DFT results

Crystal & Space group & Method & Result \\
\hline
Ga9Pt2Yb3 & #71 & r2SCAN meta-GGA & avg. Bader charge (Yb) 1.38 e; avg. Bader charge (Pt) -1.27 e; avg. Bader charge (Ga) -0.18 e \\
ZrTi2Ni4P4 & Pm & r2SCAN meta-GGA & calculated band gap 0.0 eV \\